crystal, symmetry, system, functional, γ_surf [J/m^2]
orthorhombic ZrCuTlS3, Cmcm, (0 1 0)-oriented surface, r2SCAN, 0.2
rock-salt CdS, Fm-3m, (100) surface, r2SCAN, 0.4